DFT results

| Formula | Space group | System | Theory | Remark | Result |
|---|---|---|---|---|---|
| Sr12Si3GeO4 | Pm | -3% uniaxial strain along [001] | DFT (r2SCAN) | - | harmonic average of the effective mass of holes over crystal directions 0.184 mₑ; E(ε) − E(0) 6.270 meV atom⁻¹; tension-positive uniaxial stress -2.616 GPa |
| Cu2TiSe2Te | Imm2 | -1.5% biaxial strain in the (001) plane | DFT (r2SCAN) | - | harmonic average of the effective mass of holes over crystal directions 0.534 mₑ; E(ε) − E(0) 2.127 meV atom⁻¹; ⟨σ∥⟩ (tension positive) -0.929 GPa |
| Ba2CdS3 | Pnma | - | r²SCAN+rVV10 | - | harmonic average of the effective mass of holes over crystal directions 0.762 mₑ |
| ZnAg2F4 | I4/mmm | - | BLYP | - | harmonic average of the effective mass of holes over crystal directions 2.843 mₑ |
| SnCaSb2O8 | C2/m | - | DFT (r2SCAN) | - | harmonic average of the effective mass of holes over crystal directions 1.672 mₑ; polycrystalline shear modulus in the Voigt-Reuss-Hill approximation 84.88 GPa; VRH Young's modulus 219.3 GPa; Voigt-Reuss-Hill Poisson ratio ν_VRH 0.292; isotropic aggregate VP 7.010 km/s |
| Ga4Si3GeO14 | R-3m | - | DFT (r2SCAN) | - | harmonic average of the effective mass of holes over crystal directions 1.657 mₑ; optical transition energy (median) 10.93 eV |
| LiRbTeBr4Cl2 | C2 | with the lattice vectors of CsLiTeBr4Cl2 | hybrid DFT (HSE06) | doubtful | harmonic average of the effective mass of holes over crystal directions 5.212 mₑ |
| C2H3N | P21/c | under an applied pressure of 3 GPa | rVV10 | - | harmonic average of the effective mass of holes over crystal directions 3.022 mₑ |
| HfSiGe2O8 | C2/m | - | DFT (r2SCAN) | - | harmonic average of the effective mass of holes over crystal directions 1.570 mₑ; polycrystalline shear modulus in the Voigt-Reuss-Hill approximation 145.1 GPa; VRH Young's modulus 366.1 GPa; Voigt-Reuss-Hill Poisson ratio ν_VRH 0.261; isotropic aggregate VP 8.075 km/s |
| HfSiO4 | Cmmm | +2.4% equibiaxial strain in (010), other strain components zero | DFT (PBEsol) | - | harmonic average of the effective mass of holes over crystal directions 1.650 mₑ; ⟨σ∥⟩ (tension positive) 16.52 GPa |
| Si2C3 | C2/m | -1% [100] uniaxial strain | TASK | - | harmonic average of the effective mass of holes over crystal directions 0.368 mₑ |
| CsSbTe2 | R3m | applied [0001]–[11-20] shear of +1.2% | TASK | doubtful | harmonic average of the effective mass of holes over crystal directions 1.483 mₑ |
| K2SI3Br3 | Fmm2 | - | PBEsol+D3 | doubtful | harmonic average of the effective mass of holes over crystal directions 0.787 mₑ |
| BaHfSb2O8 | C2/m | -1.5% biaxial strain in the (001) plane | DFT (r2SCAN) | doubtful | harmonic average of the effective mass of holes over crystal directions 2.989 mₑ |
| BiGaPd2Hf2 | P-4m2 | - | vdW-DF3-opt1 | doubtful: the gap is so narrow that the bands may be inverted | harmonic average of the effective mass of holes over crystal directions 0.688 mₑ |
| KInSe2 | R-3m | - | PBEsol+D3(BJ) | - | harmonic average of the effective mass of holes over crystal directions 0.531 mₑ |
| Be2SSe | I-42d | - | DFT (PBEsol) | - | harmonic average of the effective mass of holes over crystal directions 0.532 mₑ |
| AuK5As2 | R-3m | - | DFT (PBEsol) | doubtful | harmonic average of the effective mass of holes over crystal directions 2.299 mₑ |
| Ca2SbI | P3m1 | - | DFT-LDA | doubtful | harmonic average of the effective mass of holes over crystal directions 0.806 mₑ |
| beta-Li3N | - | applied [11-20]–[1-100] shear of +1.5% | DFT (r2SCAN) | - | harmonic average of the effective mass of holes over crystal directions 1.225 mₑ; E(ε) − E(0) -0.039 meV atom⁻¹; shear stress τ 0.566 GPa |
| Sr3V2O8 | R-3m | - | mBJ | doubtful | harmonic average of the effective mass of holes over crystal directions 2.683 mₑ |
| Cu2ZnCl4 | I-42m | - | DFT (PBEsol) | - | harmonic average of the effective mass of holes over crystal directions 1.513 mₑ |
| MgSnO2 | P21/m | - | DFT (r2SCAN) | - | harmonic average of the effective mass of holes over crystal directions 1.310 mₑ |
| Na2SiMoN4 | I-4 | - | r²SCAN-L | doubtful | harmonic average of the effective mass of holes over crystal directions 1.679 mₑ |
| TeBr | P-1 | on the lattice of TeI | DFT-LDA | - | harmonic average of the effective mass of holes over crystal directions 2.220 mₑ |
| Cd4GeSiO8 | P2/m | +2.4% biaxial strain in the (010) plane, other dimensions held | DFT (PBEsol) | doubtful: two programs disagree under PBEsol | harmonic average of the effective mass of holes over crystal directions 2.027 mₑ |
| C6H9TlF3NO | P21/c | - | optPBE-vdW | doubtful | harmonic average of the effective mass of holes over crystal directions 6.728 mₑ |
| Zn2TeSO8 | P-4m2 | - | DFT (PBEsol) | doubtful | harmonic average of the effective mass of holes over crystal directions 3.180 mₑ |
| HgCsN3O6 | R3 | - | DFT (r2SCAN) | doubtful | harmonic average of the effective mass of holes over crystal directions 1.355 mₑ |
| SnH3Br | Cmc21 | - | PBEsol+D3(BJ) | - | harmonic average of the effective mass of holes over crystal directions 0.890 mₑ |
| HgLiFrS2 | I-4m2 | with the lattice vectors of FrLiHgSe2 | DFT (PBEsol) | - | harmonic average of the effective mass of holes over crystal directions 0.536 mₑ; optical transition energy (median) 5.011 eV |
| K2NiF4-type SnBa2O4 | - | [110] axis strained by +2%, remaining dimensions unchanged | DFT (r2SCAN) | doubtful: two programs disagree under PBEsol | harmonic average of the effective mass of holes over crystal directions 2.012 mₑ |